Computed values

rev-vdW-DF2 predicts that TaPtS2Se2 (P2/m) (under an applied pressure of 2 GPa) has an atomic volume of 19.9 A^3/atom. DFT (PBEsol) gives Zn4SSe3 (Pmm2) a computed smallest valence-to-conduction band gap at the same k-point of 1.363 eV. LAK predicts that a 2D sheet of ScSbSe3 (+1.6% in-plane biaxial strain) (remark: doubtful) has an IP of 6.75 eV. r2SCAN+rVV10 gives ScHSSe (Cmc21) (biaxial ε_∥ = +1%, (010) plane) an atomic volume of 22.0 A^3/atom. PET-OMat-S (machine-learned potential) predicts that Ni5PdIn9 (P31m) has an atomic volume of 18.6 A^3/atom. DFT (PBEsol) gives Ca5Li2 (C2/c) an atomic volume of 35.3 A^3/atom. DFT (r2SCAN) gives Ta5VPt2 (P-4m2) (no spin) a N(E) within ~0.4 eV of E_F of 0.986 states/eV per atom. DFT (PBEsol) predicts that Hg2Pb2SnSe5 (I4/mmm) (under an applied pressure of 4 GPa) has an atomic volume of 24.3 A^3/atom.